{"compound": "gas-phase dissociation CHF=CH⁺ (rearranged) → C2H2 + F⁺", "system": "parent molecule: 2-fluorovinyl radical", "method": "ωB97M-V//ωB97X-D3(BJ)", "remark": "not checked against measurements", "0 K dissociation energy [eV]": 10.88}
{"compound": "gas-phase dissociative ionization e⁻ + Rh(CNMe) → Rh⁺ + CNMe + 2 e⁻", "system": "CNMe: methyl isocyanide", "method": "B2GP-PLYP-D3(BJ)//ωB97X-D3(BJ)", "remark": "not checked against measurements; an atom's spin-orbit lowering may be too small", "thermochemical onset at 0 K [eV]": 9.71}